Formula, Space group, Case, Theory, Result
SrMgCl4, "I41/a, #88", -, r2SCAN, total magnetic moment per atom 0.0 Bohr magnetons per atom
Y2Fe3Al, "R-3m, #166", (0001) face, r2SCAN, vacuum work function 3.0 eV